We ran PBEsol on GaPd6La2 (C2/m) and found that its E_f is -0.8 eV per atom. We ran HSE06 on CdP2 (Pna2_1) and found that its E_f is -0.2 eV per atom. We ran r2SCAN-L on a nanosheet of Mo3S5Te (Cm) (1 monolayer) (remark: doubtful: it includes the strain energy of another functional's geometry) and found that its E_f is -0.8 eV per atom. We ran PBEsol on Al5Ta4 (I4/mmm) and found that its E_f is -0.2 eV per atom. We ran GAM on CdHgOSe (Pca21) (remark: doubtful: it includes the strain energy of another functional's geometry) and found that its E_f is -0.4 eV per atom. When OsRbCsO4 (I-4) is calculated with HSE06, the E_f is -1.3 eV per atom. When PtGe2 (P21/c) is calculated with r2SCAN+SOC (remark: doubtful: it includes the strain energy of another functional's geometry), the E_f is -0.3 eV per atom. When Ba2GeBi2 (C2/m) is calculated with HSE06 (remark: doubtful: it includes the strain energy of another functional's geometry), the E_f is -0.8 eV per atom. We ran PET-MAD-S 1.6+D3(BJ) (machine-learned potential) on AuRbSeS2 (C2/c) and found that its E_f is -0.6 eV per atom. When In5SbP2S3 (Pmm2) is calculated with r²SCAN, the E_f is -0.5 eV per atom. We ran r²SCAN on Fe2Sr2OSe2F2 (I4/mmm) and found that its E_f is -2.3 eV per atom. We ran vdW-DF-cx on ScPdAg (I4mm) (remark: doubtful: it includes the strain energy of another functional's geometry) and found that its E_f is -0.6 eV per atom. We ran r²SCAN on GaAlGeO5 (Cmc2_1) and found that its E_f is -2.4 eV per atom. When Ti6C3S2 (C2/m) is calculated with HSE06, the E_f is -1.2 eV per atom. We ran PET-OMat-S (machine-learned potential) on CoMo5Ta6 (Immm) and found that its E_f is -0.2 eV per atom. When Sn2ZrHfSe8 (P-1) is calculated with r2SCAN+D3(BJ), the E_f is -0.9 eV per atom. We ran PBEsol on Co3PdSiGe3 (Cm) and found that its E_f is -0.3 eV per atom. When Al8GaInN10 (P4/m) is calculated with RPA@r2SCAN, the E_f is -1.1 eV per atom. We ran rev-vdW-DF2 on Au3CuIn2Sn6 (P-3m1) (remark: doubtful: it includes the strain energy of another functional's geometry) and found that its E_f is 0.0 eV per atom. When Sc2AsO (R-3m) is calculated with LDA (remark: doubtful: it includes the strain energy of another functional's geometry), the E_f is -2.2 eV per atom. When GaAlGe2Se2 (P2/m) is calculated with PET-OMat-S+D3(BJ) (machine-learned potential), the E_f is -0.4 eV per atom. When Sr2NiSi3 (P-62m) is calculated with r²SCAN, the E_f is -0.5 eV per atom. When InCuSc (P-62m) is calculated with LDA (remark: doubtful: it includes the strain energy of another functional's geometry), the E_f is -0.4 eV per atom. When GaZnAu4Sc2 (R-3m) is calculated with PBEsol, the E_f is -0.6 eV per atom.